DFT results

Task: estimate the r2SCAN meta-GGA result for an O atom (bonded to 1 In, 1 Ga and 1 Zn; 2.95 Å from the defect) at an O vacancy holding two H (charge 0; as two H on metals; the missing O was bonded to 2 In, 1 Ga and 1 Zn; nearest metals In at 2.0 Å, Ga at 2.3 Å, In at 2.5 Å, Zn at 2.5 Å and Zn at 3.4 Å) in underdense amorphous InGaZnO4 of density 4.75 g/cm³ (remark: not checked against measurements; a learned potential made the glass; with the core hole its sign may differ).
Answer: initial-state oxygen 1s core-electron binding energy minus its mean value in the film without defects -0.04 eV and defect-induced initial-state shift in the O 1s binding energy of the same atom -0.02 eV